Simulation summary

Formula  Symmetry  System  Functional  Result
MgAl₂O₄  Cmcm  biaxially strained by +3.6% in the (001) plane, cell otherwise fixed  r2SCAN  energy relative to the unstrained cell 33.23 meV/atom; mean in-plane stress, positive in tension 16.38 GPa
NbCu₃Al  Cmcm  -1.5% strain applied along the [001] axis  r2SCAN  density of states within about 0.2 eV of the Fermi level 0.439 states/eV per atom; energy relative to the unstrained cell 0.729 meV/atom; uniaxial stress, positive in tension -1.305 GPa